{"formula": "Ba2ZrS4", "sg": "I4/mmm", "xc": "r2SCAN+rVV10", "total magnetic moment per atom [μB per atom]": 0.0}
{"formula": "Pd4Cu", "sg": "I4/mmm", "case": "(103) surface", "xc": "r²SCAN", "workfunction [eV]": 5.0}
{"formula": "Cu2Al2Se3S", "sg": "C2, No. 5", "case": "iron substituting for aluminum", "xc": "r2SCAN, against HSE06's band edges", "acceptor charge transition level referenced to the VBM [eV]": 1.29, "depth of the defect's deepest level from the nearer band edge [eV]": 1.17, "defect emission peak energy [eV]": 1.19, "classical capture barrier [eV]": 3.33}
{"formula": "ScVGe", "sg": "I4/mmm", "xc": "GGA-PBEsol", "modulus of rigidity (G) [GPa]": 41, "modulus of elasticity in tension [GPa]": 111}
{"formula": "bridgmanite (MgSiO3)", "sg": "Pnma", "xc": "r²SCAN", "formation energy per atom [eV/atom]": -2.9, "measured": "formation enthalpy -1457 kJ/mol (Mg-perovskite, 298 K)"}
{"formula": "Rh4Zn3Al", "sg": "P4/mmm, No. 123", "xc": "r2SCAN, with faces that a learned potential relaxed and DFT didn't", "E_form of a 5 nm particle from MLFF-relaxed slabs not re-relaxed in DFT [eV/atom]": -0.404}
{"formula": "Ba3Bi2Se6", "sg": "C2/m, No. 12", "xc": "r²SCAN", "formation energy per atom [eV/atom]": -1.5}
{"formula": "Pd5Sn2(130) surface", "sg": "Ibam, No. 72", "xc": "r²SCAN", "workfunction [eV]": 4.7}